## In1 Mg3 Pd4 [I4/mmm]
DFT-r2SCAN results
partial DOS of Pd 4d states at EF per eV and Pd atom: 0.23
partial DOS of In 5s states at EF per eV and In atom: 0.094
partial DOS of In 5p states at EF per eV and In atom: 0.63

## Sr2PdZn2P3 [P63/mmc]
DFT-r2SCAN results
partial DOS of Sr 4d states at EF per eV and Sr atom: 0.090
partial DOS of Pd 4d states at EF per eV and Pd atom: 0.34
partial DOS of Zn 3d states at EF per eV and Zn atom: 0.001
partial DOS of P 3p states at EF per eV and P atom: 0.17

## Hf3 N2 Sc1 [P-3m1]
DFT-r2SCAN results
partial DOS of Sc 3d states at EF per eV and Sc atom: 0.82
partial DOS of Hf 5d states at EF per eV and Hf atom: 1.01
partial DOS of N 2p states at EF per eV and N atom: 0.16

## C3 In3 Nb4 V2 [C2/c]
DFT-r2SCAN results
partial DOS of Nb 4d states at EF per eV and Nb atom: 0.69
partial DOS of V 3d states at EF per eV and V atom: 1.26
partial DOS of In 5s states at EF per eV and In atom: 0.007
partial DOS of In 5p states at EF per eV and In atom: 0.16
partial DOS of C 2p states at EF per eV and C atom: 0.063

## tetrataenite (FeNi)
DFT-r2SCAN results
partial DOS of Fe 3d states at EF per eV and Fe atom: 0.62
partial DOS of Ni 3d states at EF per eV and Ni atom: 0.39

## Sr2AgZrSe5 [Cmc21]
r²SCAN+rVV10 results
partial DOS of Ag 4d states at EF per eV and Ag atom: 0.39
partial DOS of Sr 4d states at EF per eV and Sr atom: 0.053
partial DOS of Zr 4d states at EF per eV and Zr atom: 0.19
partial DOS of Se 4p states at EF per eV and Se atom: 0.53

## Ca1 S2 Y1 [P63/mmc]
DFT-r2SCAN results
partial DOS of Ca 3d states at EF per eV and Ca atom: 0.35
partial DOS of Y 4d states at EF per eV and Y atom: 0.77
partial DOS of S 3p states at EF per eV and S atom: 0.058

## Au5 Ga1 Mg4 [P4/mmm]
DFT-r2SCAN results
partial DOS of Au 5d states at EF per eV and Au atom: 0.059
partial DOS of Ga 4s states at EF per eV and Ga atom: 0.17
partial DOS of Ga 4p states at EF per eV and Ga atom: 0.38

## inverse Heusler Fe2CuAl
DFT-r2SCAN results
partial DOS of Fe 3d states at EF per eV and Fe atom: 0.56
partial DOS of Cu 3d states at EF per eV and Cu atom: 0.17
partial DOS of Al 3p states at EF per eV and Al atom: 0.29

## Mo6 Nb5 Ti1 [Immm]
DFT-r2SCAN results
partial DOS of Ti 3d states at EF per eV and Ti atom: 1.00
partial DOS of Nb 4d states at EF per eV and Nb atom: 0.42
partial DOS of Mo 4d states at EF per eV and Mo atom: 0.72

## Cu1 Ga2 Mg1 Sr1 [Imm2]
DFT-r2SCAN results
partial DOS of Sr 4d states at EF per eV and Sr atom: 0.62
partial DOS of Cu 3d states at EF per eV and Cu atom: 0.093
partial DOS of Ga 4s states at EF per eV and Ga atom: 0.039
partial DOS of Ga 4p states at EF per eV and Ga atom: 0.54

## In8 Mg2 Pd1 [P4/mmm]
DFT-r2SCAN results
partial DOS of Pd 4d states at EF per eV and Pd atom: 0.18
partial DOS of In 5s states at EF per eV and In atom: 0.12
partial DOS of In 5p states at EF per eV and In atom: 0.31

## Sc4Sb3 [I-43d]
DFT-r2SCAN results
partial DOS of Sc 3d states at EF per eV and Sc atom: 0.49
partial DOS of Sb 5s states at EF per eV and Sb atom: 0.003
partial DOS of Sb 5p states at EF per eV and Sb atom: 0.062

## Mg1 N1 Zr3 [C2/m]
DFT-r2SCAN results
partial DOS of Zr 4d states at EF per eV and Zr atom: 0.78
partial DOS of N 2p states at EF per eV and N atom: 0.085

## Ba3ScZr2O9 [P-3m1]
DFT-r2SCAN results
partial DOS of Ba 5d states at EF per eV and Ba atom: 0.034
partial DOS of Sc 3d states at EF per eV and Sc atom: 0.007
partial DOS of Zr 4d states at EF per eV and Zr atom: 0.007
partial DOS of O 2p states at EF per eV and O atom: 0.57

## eta-Fe5Si3
DFT-r2SCAN results
partial DOS of Fe 3d states at EF per eV and Fe atom: 0.76
partial DOS of Si 3p states at EF per eV and Si atom: 0.12

## Ba1 In9 Pd2 [P6/mmm]
DFT-r2SCAN results
partial DOS of Ba 5d states at EF per eV and Ba atom: 0.45
partial DOS of Pd 4d states at EF per eV and Pd atom: 0.23
partial DOS of In 5s states at EF per eV and In atom: 0.15
partial DOS of In 5p states at EF per eV and In atom: 0.25

## Au2 La3 Zn1 [P4/mmm]
DFT-r2SCAN results
partial DOS of La 5d states at EF per eV and La atom: 1.04
partial DOS of La 4f states at EF per eV and La atom: 0.12
partial DOS of Au 5d states at EF per eV and Au atom: 0.077
partial DOS of Zn 3d states at EF per eV and Zn atom: 0.022

## Pd2 Sc1 Sn2 [Pmmn]
DFT-r2SCAN results
partial DOS of Sc 3d states at EF per eV and Sc atom: 0.51
partial DOS of Pd 4d states at EF per eV and Pd atom: 0.14
partial DOS of Sn 5s states at EF per eV and Sn atom: 0.064
partial DOS of Sn 5p states at EF per eV and Sn atom: 0.29

## Ba5In2Bi [I4/mcm]
DFT-r2SCAN results
partial DOS of Ba 5d states at EF per eV and Ba atom: 0.47
partial DOS of In 5s states at EF per eV and In atom: 0.022
partial DOS of In 5p states at EF per eV and In atom: 0.63
partial DOS of Bi 6s states at EF per eV and Bi atom: 0.004
partial DOS of Bi 6p states at EF per eV and Bi atom: 0.062

## Nb6 Pt1 Ta1 [Amm2]
DFT-r2SCAN results
partial DOS of Ta 5d states at EF per eV and Ta atom: 0.45
partial DOS of Nb 4d states at EF per eV and Nb atom: 0.54
partial DOS of Pt 5d states at EF per eV and Pt atom: 0.20

## Au1 Ca2 Cu1 P2 [P-6m2]
DFT-r2SCAN results
partial DOS of Ca 3d states at EF per eV and Ca atom: 0.16
partial DOS of Cu 3d states at EF per eV and Cu atom: 0.005
partial DOS of Au 5d states at EF per eV and Au atom: 0.014
partial DOS of P 3p states at EF per eV and P atom: 0.030

## Ag2 La1 Pt1 [Cmcm]
DFT-r2SCAN results
partial DOS of La 5d states at EF per eV and La atom: 0.64
partial DOS of La 4f states at EF per eV and La atom: 0.069
partial DOS of Pt 5d states at EF per eV and Pt atom: 0.17
partial DOS of Ag 4d states at EF per eV and Ag atom: 0.034

## CoHf3S6 [R-3]
DFT-r2SCAN results
partial DOS of Co 3d states at EF per eV and Co atom: 0.32
partial DOS of Hf 5d states at EF per eV and Hf atom: 0.66
partial DOS of S 3p states at EF per eV and S atom: 0.087